At the DFT-r2SCAN level, Ni3Sr2Ge5 [No. 72] shows an average Bader volume of Sr of 17.1 Å3, an average Bader volume of Ni of 15.4 Å3 and an average Bader volume of Ge of 19.6 Å3.

At the DFT-r2SCAN level, NiRhPt6 [P4/mmm] shows an average volume per atom of 14.7 Å^3/atom.

According to DFT-r2SCAN, AgPd5P2 [No. 71] has a plasma energy of 4.00 eV, a vF,rms of 4.94 ×10⁵ m/s, a figure of merit ρ0λ of 16.6 ×10⁻¹⁶ Ω m², a minimum unscreened plasma frequency of 3.83 eV, a maximum Drude plasma frequency of 4.10 eV and a best-axis ρλ of 15.5 ×10⁻¹⁶ Ω m².

According to DFT-r2SCAN, Sr2PtO3 [Immm] has a calculated Eg^dir of 1.24 eV and a calculated band gap with SOC of 0.65 eV.

According to DFT-r2SCAN, CuCoZr2 [No. 123] has a spontaneous magnetization of 0.065 T and a spin polarisation at the Fermi level of 7 %.

At the DFT-r2SCAN level, Rh15MnCr4 [No. 123] shows an average QTAIM charge of Cr of 1.04 e, an average QTAIM charge of Mn of 0.93 e and an average QTAIM charge of Rh of -0.34 e.

At the DFT-r2SCAN level, IrNiS4 [No. 14] shows a bulk resistivity times mean free path along the axis where the product is largest of 394 ×10⁻¹⁶ Ω m².

According to DFT-r2SCAN, SnNb6Ti2 [No. 12] has a hyperbolic window width of 0.00 eV and a ⟨ε2^inter⟩ (800–2500 nm) of 61.